Formula, System, Method, Remark, Result
Ni(CH2CHCH2)(CH2CHCH) adsorbed on Al-terminated Ni2Al3(10-11), -, RPBE//rev-vdW-DF2, the same calculation in rev-vdW-DF2 missed its lab check, "formation energy relative to Ni(s), CH4(g) and H2(g) 5.30 eV"
interstitial carbon just below the ruthenium (10-11) surface, "1.5 × 10¹⁴ C atoms/cm², most stable position down to a depth of 2.15 Å", rev-vdW-DF2, -, lowest of the three vibrational frequencies of C (host atoms fixed) 322 cm^-1; vibrational wavenumber of C in the frozen host (intermediate mode of three) 375 cm^-1; frequency ν of the stiffest of the three localized C modes with the host held fixed 701 cm^-1
substitutional Ti on the Ru site in amorphous Ru50Ti50, "sample mean, one value per site", RPBE on r2SCAN geometries, the same calculation in r2SCAN missed its lab check; a learned potential made the glass; only 2 sites gave a value; sites were chosen for an easy hop of the host's atom, "vacancy-mechanism activation energy referenced to Ru self-diffusion, ΔEm − Eb with Eb positive for attraction 0.23 eV"
SiH2Cl2* → SiH2Cl* + Cl* step on Si-terminated TaSi2(10-12) at a CH3 precoverage of 7.9 nm⁻², slab area 1.53 × 10⁻¹⁴ cm² per cell, harmonic transition-state theory on optB88-vdW//rev-vdW-DF2, "the same calculation in rev-vdW-DF2 missed its lab check on clean surfaces' barriers; the surface itself rearranges; an adsorbed state may be short-lived; it may split as it lands; the layer has a lower arrangement that the search missed; the layer rearranges into a higher form than its reference, and a lower one may exist; the barrier may be far too high, as the top wasn't joined to the reactant; no saddle, as the path falls straight to the products; further bonds break past the saddle", "200 °C forward rate constant, log10(k/s⁻¹) -15.5; 300 °C forward rate constant, log10(k/s⁻¹) -11.0; 400 °C forward rate constant, log10(k/s⁻¹) -7.9"
transition state of the gas-phase protolysis Rh(EtCp)(chd) + N2H4 → Rh(NH2NH)(chd) + EtCpH, "singlet path; EtCpH: 1-ethylcyclopentadiene, chd: 1,3-cyclohexadiene", ωB97X-D3(BJ), -, imaginary frequency magnitude 507 cm^-1; sum of Hirshfeld charges on the atoms of the first reactant 0.14 e
intermediate in the aqueous cleavage of the Si-Si bond of SiF3-SiH2CH3 (a cluster model of carbon-doped silicon) by HF, "3 further explicit waters, etchant at 1 mol/L, associative path; at this point: adduct", ωB97M-V/SMD//B3LYP-D4, -, Si-Si WBO (bond to leaving group) 0.90; IAO charge on the central Si atom 1.65 e; q_IAO(leaving Si) 0.54 e
a-GaZnO (Ga:Zn = 1:5), "Ga atom (neighbours O at 1.83, 1.85 and 1.90 Å; H at 1.65 Å; nearest metal Ga at 3.09 Å; 1.65 Å from the defect) at an O vacancy holding one H (charge +1; as H on metal; the missing O was bonded to 1 Ga and 2 Zn; nearest metals Ga at 1.8 Å, Zn at 1.9 Å, Zn at 2.4 Å, Zn at 3.3 Å and Zn at 3.6 Å)", r²SCAN, "not checked against measurements; a learned potential made the glass; without the cell's charged background, about 0.2 eV higher per unit of positive charge; with the core hole its sign may differ", initial-state gallium 1s core-electron binding energy minus its mean value in the film without defects 0.63 eV; initial-state gallium 1s core-electron binding energy minus that of the same atom without the defect 0.79 eV
surface obtained from clean α-Al2O3(1-102) by exchanging 4.1 O/nm² for 2 Cl apiece, "reaction O(surface) + Cl2(g) → 2 Cl(surface) + 1/2 O2(g), periodic surface cell, 1.22 nm² in area", rev-vdW-DF2//r2SCAN+rVV10, "not checked against measurements; a rebuilt layer, which a real surface needn't reach", "cumulative average reaction energy up to this coverage, starting from zero -0.38 eV"